Simulation summary

| crystal | space group | theory | result |
|---|---|---|---|
| monoclinic La-Ir-Al-Ga compound La$_2$Ir$_2$AlGa$_2$ | Cm | HSE12s | density of states N(E) averaged over approximately E$_F$ ± 0.4 eV 0.496 states/eV per atom |
| rhombohedral Ti-Cu-Zn compound Ti$_2$CuZn$_3$ | R$\bar{3}$m | r²SCAN | density of states N(E) averaged over approximately E$_F$ ± 0.4 eV 0.487 states/eV per atom; DOS spin polarization near E$_F$ 1.59 %; maximum spin magnetic moment on a single atom 1.133 μ_B |